Simulation summary

Compound  Case  Method  Smallest-magnitude principal value of the ¹³C hyperfine tensor [MHz]  ¹³C hyperfine principal value A<sub>2</sub> (intermediate in magnitude) [MHz]  Largest-magnitude principal value of the ¹³C hyperfine tensor [MHz]  Core-polarization contribution to the ¹³C isotropic hyperfine coupling constant [MHz]
4H-silicon carbide  V<sub>C</sub>-Al<sub>Si</sub> pair, 4H polytype, charge -2, spin 1/2, on the hexagonal site of Si and the quasi-cubic site of C, about Cs symmetry, nucleus: C with 4 Si at 1.85 to 1.90 Å, 1.9 Å from the atom with the most spin, mean of 2 alike  HSE06 hybrid DFT  3.90  4.28  9.04  -1.08